compound & symmetry & theory & result \\
\hline
CH5N5O6PbS & P-1 & r2SCAN+rVV10 & me* at 18° from [110] 5.7 m_0; me* at 2° from [1−10] 8.9 m_0; electron effective mass at 3° from c* 14 m_0 \\
NaAcI4 & C2/m & r2SCAN+rVV10 & me*[010] 0.39 m_0; me*[100] 1.5 m_0 \\
Li8Sb2Te & Immm & r²SCAN & me*[100] 0.31 m_0; conduction-band effective mass along c 0.32 m_0; me*[010] 0.82 m_0 \\
Cs2Ca2BiAs & P4mm & r2SCAN+rVV10 & in-plane (ab) electron effective mass 0.21 m_0; conduction-band effective mass along c 0.25 m_0 \\
Na3BiSiO4(CO3) & P21/m & r²SCAN & me*[100] 0.53 m_0; me*[010] 2.0 m_0 \\
CuScHfS4 & Imma & r²SCAN & me*[010] 0.19 m_0; conduction-band effective mass along c 0.23 m_0; me*[100] 0.27 m_0 \\
Sc3InS6 & R3 & r²SCAN & in-plane (ab) electron effective mass 0.80 m_0; conduction-band effective mass along c 1.3 m_0 \\
SrB4O6F2 & P-1 & r²SCAN & electron effective mass at 4° from c* 0.53 m_0; electron m* at 5° relative to the a axis 0.73 m_0; conduction-band effective mass 19° off the ac-plane normal 0.76 m_0 \\
K2CaH3F & Immm & r²SCAN & me*[100] 0.47 m_0; me*[010] 1.0 m_0; conduction-band effective mass along c 2.9 m_0 \\
C8H14Cl2Cu2N4S2 & P21/c & r2SCAN+rVV10 & electron effective mass at 10° from c* 6.4 m_0; me*[010] 47 m_0 \\
Ca5PuN4 & C2/m & r²SCAN & me*[010] 2.1 m_0; electron m* at 2° relative to the a axis 3.4 m_0; electron effective mass at 2° from c* 18 m_0 \\
C2H12O4S & P21/c & r2SCAN+rVV10 & conduction-band effective mass along c 2.6 m_0; me*[010] 2.6 m_0 \\
K4La3PuS8 & R-3m & r2SCAN+rVV10 & in-plane (ab) electron effective mass 7.6 m_0 \\
Na4ScIn3S8 & R-3m & r²SCAN & in-plane (ab) electron effective mass 0.38 m_0; conduction-band effective mass along c 1.3 m_0 \\
LaGdO2Cl2 & P4mm & r²SCAN & in-plane (ab) electron effective mass 40 m_0; conduction-band effective mass along c 47 m_0 \\
K3Dy2BiTe6 & C2/m & r2SCAN+rVV10 & electron effective mass at 9° from c* 0.69 m_0; electron m* at 9° relative to the a axis 1.1 m_0; me*[010] 1.3 m_0 \\
AgCdVO4 & Pnma & r²SCAN & me*[010] 0.77 m_0; me*[100] 0.94 m_0; conduction-band effective mass along c 1.1 m_0 \\
RbNi(SeO4)2 & R-3 & r2SCAN+U & in-plane (ab) electron effective mass 4.9 m_0; conduction-band effective mass along c 43 m_0 \\
NaSrI3 & P-6 & r2SCAN+rVV10 & in-plane (ab) electron effective mass 2.0 m_0; conduction-band effective mass along c 0.36 m_0 \\
Co(O2)F2 & P2/c & r2SCAN+U+rVV10 & conduction-band effective mass along c 7.5 m_0; me*[010] 16 m_0 \\
NaBaP3O9·3H2O & P-1 & r²SCAN & me* at 12° from [101] 0.53 m_0; me* at 13° from [1−10] 0.54 m_0; me* at 6° from [11−1] 0.55 m_0 \\
ordered NaLiPS3 & C2/m & r²SCAN & electron effective mass at 19° from c* 0.36 m_0; me*[010] 0.42 m_0; electron m* at 19° relative to the a axis 2.2 m_0 \\
Tl3Sc3US8 & R-3m & r2SCAN+rVV10 & in-plane (ab) electron effective mass 5.8 m_0; conduction-band effective mass along c 22 m_0 \\
ZnRu2O6 & P42/mnm & r²SCAN & in-plane (ab) electron effective mass 1.4 m_0; conduction-band effective mass along c 2.5 m_0 \\